Simulation summary

| crystal | system | method | remark | result |
|---|---|---|---|---|
| non-crystalline As<sub>2</sub>Se<sub>3</sub> | one CH4 molecule, at one cell's bottleneck, in a ring of 6 As and 5 Se atoms, centred 2.08 Å from the nearest atom of the undisturbed glass, closest contact H to As 2.60 Å, at the transition state | r2SCAN+rVV10 | a learned potential made the glass; one of the path's saddles is unconfirmed, so the barrier may be too low; a lower path may be missing | highest harmonic frequency of the guest (host atoms fixed) 3190 cm⁻¹; 2nd highest harmonic vibrational wavenumber of the guest in the rigid glass 3160 cm⁻¹; 3rd largest harmonic wavenumber of the guest species with the host immobilized 3130 cm⁻¹; harmonic wavenumber ν̃ of the 4th highest guest mode in a rigid glass matrix 3000 cm⁻¹; harmonic wavenumber ν̃ of the 5th highest guest mode in a rigid glass matrix 1530 cm⁻¹; harmonic wavenumber ν̃ of the 6th highest guest mode in a rigid glass matrix 1520 cm⁻¹ |
| Si<sub>52</sub>N<sub>56</sub>H<sub>16</sub> model of Si-rich a-SiN:H with 13% hydrogen content | one N2 molecule, most stable site in a single supercell, center 2.09 Å from the nearest unperturbed host atom, shortest guest–host distance d(N–H) = 2.23 Å, static | r2SCAN+rVV10 | the glass is a bond-switching model; for the intact gas, which may also react with the glass | highest harmonic frequency of the guest (host atoms fixed) 2460 cm⁻¹; 2nd highest harmonic vibrational wavenumber of the guest in the rigid glass 210 cm⁻¹; 3rd largest harmonic wavenumber of the guest species with the host immobilized 200 cm⁻¹; harmonic wavenumber ν̃ of the 4th highest guest mode in a rigid glass matrix 180 cm⁻¹; harmonic wavenumber ν̃ of the 5th highest guest mode in a rigid glass matrix 130 cm⁻¹; harmonic wavenumber ν̃ of the 6th highest guest mode in a rigid glass matrix 70 cm⁻¹ |
| non-crystalline GeO<sub>2</sub> | one Ar atom, at one cell's bottleneck, in a ring of 7 Ge and 7 O atoms, centred 2.11 Å from the nearest atom of the undisturbed glass, closest contact Ar to O 2.73 Å, at the transition state | r2SCAN+rVV10 | a learned potential made the glass | highest harmonic frequency of the guest (host atoms fixed) 200 cm⁻¹; 2nd highest harmonic vibrational wavenumber of the guest in the rigid glass 150 cm⁻¹ |
| borosilicate glass with four B to 15 Si (modelled as Si30B8O72) | one HF molecule, at one cell's lowest site, centred 2.7 Å from the nearest atom of the undisturbed glass, closest contact H to O 1.73 Å, at rest | r2SCAN+rVV10 | the glass is a bond-switching model | highest harmonic frequency of the guest (host atoms fixed) 3600 cm⁻¹; 2nd highest harmonic vibrational wavenumber of the guest in the rigid glass 720 cm⁻¹; 3rd largest harmonic wavenumber of the guest species with the host immobilized 600 cm⁻¹; harmonic wavenumber ν̃ of the 4th highest guest mode in a rigid glass matrix 180 cm⁻¹; harmonic wavenumber ν̃ of the 5th highest guest mode in a rigid glass matrix 100 cm⁻¹; harmonic wavenumber ν̃ of the 6th highest guest mode in a rigid glass matrix 70 cm⁻¹ |
| non-crystalline LaAlO<sub>3</sub> | one Kr atom, at one cell's bottleneck, in a ring of 2 Al, 2 La and 4 O atoms, centred 2.11 Å from the nearest atom of the undisturbed glass, closest contact Kr to O 2.54 Å, at the transition state | r2SCAN+rVV10 | a learned potential made the glass; bonds of the glass change; a lower path may be missing | highest harmonic frequency of the guest (host atoms fixed) 240 cm⁻¹; 2nd highest harmonic vibrational wavenumber of the guest in the rigid glass 220 cm⁻¹ |
| amorphous TiSi2O6 | one NH3 molecule, at one cell's bottleneck, in a ring of 3 Ti, 6 Si and 9 O atoms, centred 2.25 Å from the nearest atom of the undisturbed glass, closest contact H to O 1.79 Å, at the transition state | r2SCAN+rVV10 | a learned potential made the glass; bonds of the glass change; counted from a lower form of the glass; a lower path may be missing | highest harmonic frequency of the guest (host atoms fixed) 3630 cm⁻¹; 2nd highest harmonic vibrational wavenumber of the guest in the rigid glass 3590 cm⁻¹; 3rd largest harmonic wavenumber of the guest species with the host immobilized 3480 cm⁻¹; harmonic wavenumber ν̃ of the 4th highest guest mode in a rigid glass matrix 1670 cm⁻¹; harmonic wavenumber ν̃ of the 5th highest guest mode in a rigid glass matrix 1610 cm⁻¹; harmonic wavenumber ν̃ of the 6th highest guest mode in a rigid glass matrix 1070 cm⁻¹ |
| amorphous organosilicate dielectric (SiCOH) with a CH<sub>2</sub> bridge fraction of 0.25 (model composition Si<sub>32</sub>C<sub>16</sub>O<sub>48</sub>H<sub>32</sub>) | one HF molecule, at one cell's bottleneck, in a ring of 8 Si, 2 C and 6 O atoms, centred 2.17 Å from the nearest atom of the undisturbed glass, closest contact H to O 1.57 Å, at the transition state | r2SCAN+rVV10 | the glass is a bond-switching model | highest harmonic frequency of the guest (host atoms fixed) 3380 cm⁻¹; 2nd highest harmonic vibrational wavenumber of the guest in the rigid glass 910 cm⁻¹; 3rd largest harmonic wavenumber of the guest species with the host immobilized 680 cm⁻¹; harmonic wavenumber ν̃ of the 4th highest guest mode in a rigid glass matrix 310 cm⁻¹; harmonic wavenumber ν̃ of the 5th highest guest mode in a rigid glass matrix 210 cm⁻¹ |
| SiO<sub>2</sub> (amorphous, ordinary density, from bond switching) | one HF molecule, at one cell's bottleneck, in a ring of 7 Si and 7 O atoms, centred 2.38 Å from the nearest atom of the undisturbed glass, closest contact H to O 1.57 Å, at the transition state | r2SCAN+rVV10 | the glass is a bond-switching model | highest harmonic frequency of the guest (host atoms fixed) 3530 cm⁻¹; 2nd highest harmonic vibrational wavenumber of the guest in the rigid glass 780 cm⁻¹; 3rd largest harmonic wavenumber of the guest species with the host immobilized 660 cm⁻¹; harmonic wavenumber ν̃ of the 4th highest guest mode in a rigid glass matrix 280 cm⁻¹; harmonic wavenumber ν̃ of the 5th highest guest mode in a rigid glass matrix 180 cm⁻¹ |